Crystal, Symmetry, Method, Result
BeHg2ZnTe4, R3m, MACE-MPA-0 (machine-learned potential), Hill shear modulus 16.88 GPa; E_VRH 44.59 GPa; elastic stiffness constant C11 64.92 GPa; elastic stiffness constant C12 30.36 GPa; elastic stiffness constant C13 25.01 GPa; elastic stiffness constant C33 84.10 GPa
ScSiS3, P-31m, DFT (LDA), Hill shear modulus 24.23 GPa; E_VRH 60.41 GPa; elastic stiffness constant C11 130.0 GPa; elastic stiffness constant C12 30.48 GPa; elastic stiffness constant C13 11.40 GPa